Simulation summary

Formula; Space group; Case; Theory; Remark; Formation enthalpy [eV atom⁻¹]; experimental value
trigonal Cd2SeTe; P3m1, #156; -; PBE; -; -0.53; -
trigonal SnSSe; P3m1, #156; -; PBE+D3; -; -0.42; -
orthorhombic Al5GaAs6; Pmm2, #25; -; PET-OMat-S (machine-learned potential); -; -0.46; -
orthorhombic Zr2PbCaO6; Pmm2, #25; -; PBEsol; -; -2.93; -
InGaAl2As2Sb2; Fmm2; -; PBE; -; -0.24; -
orthorhombic AlIn2P3; Imm2, #44; -; PBEsol; -; -0.33; -
TiNbCoRu; Imma; -; PBE; doubtful: it includes the strain energy of another functional's geometry; -0.31; -
orthorhombic Ge5Si; Imm2, #44; -; PBE; doubtful: it includes the strain energy of another functional's geometry; 0.02; -
hexagonal NbTa2N3; P-62m, #189; -; PET-MAD-S 1.6 (machine-learned potential); -; -1.31; -
TiNb2Co9; Cmmm; -; PBE; -; -0.20; -
tetragonal AlInSc3N5; I4mm, #107; -; LDA; doubtful: it includes the strain energy of another functional's geometry; -1.67; -
CoNiGeSi; Pmc21; -; RPBE; doubtful: it includes the strain energy of another functional's geometry; -0.33; -
defect chalcopyrite cadmium indium selenide; I-4, #82; -; PBE+D3; doubtful: it includes the strain energy of another functional's geometry; -0.60; -
B2 ZnAu; Pm-3m, #221; -; PBEsol; doubtful: it includes the strain energy of another functional's geometry; -0.20; formation enthalpy -46.1 kJ/mol (298 K)
tetragonal Bi3Sr2K5; I4/mmm, #139; -; PBEsol; -; -0.55; -
rhombohedral BiSbSeTe2; R3m, #160; 2D sheet, 1 monolayer; PBE+D3(BJ); -; -0.16; -
monoclinic VTiGe2Si2; C2, #5; -; SevenNet-0 (machine-learned potential); -; -0.41; -
monoclinic AlScN2; C2/m, #12; -; PBEsol; -; -1.60; -
cubic Sn2Ir; Fm-3m, #225; -; r2SCAN; doubtful: it includes the strain energy of another functional's geometry; -0.34; -
tetragonal BiInCs2Br5Cl; I4mm, #107; -; PBE; -; -1.33; -
tetragonal CoLiAs; P4/nmm, #129; -; PBE; -; -0.49; -
SnGeSeTe; Pmc21; sheet, 1 layer; r2SCAN; doubtful: it includes the strain energy of another functional's geometry; -0.10; -
Cd8Zn4Se3S5Te4; P1; -; r2SCAN; -; -0.71; -
PdNi; P-3m1; -; MACE-MPA-0 (machine-learned potential); -; 0.08; -